Computed values

compound & symmetry & system & theory & remark & result \\
\hline
YAl3N4 & Cm & Sc on Y's site, an ordered alloy & r²SCAN & this charge state isn't settled & shortest Sc–N bond length, q = +1 2.01 Å; distance of the Sc atom from the lattice site, charge +1 0.04 Å \\
Ta3N5 & Cmcm & Sc on Ta's site, on the 4c site with 6 N neighbours at a mean 2.08 Å & r²SCAN & - & shortest Sc–N bond length, q = +3 2.09 Å; distance of the Sc atom from the lattice site, charge +3 0.28 Å; shortest Sc–N bond length, q = +2 2.12 Å; distance of the Sc atom from the lattice site, charge +2 0.15 Å \\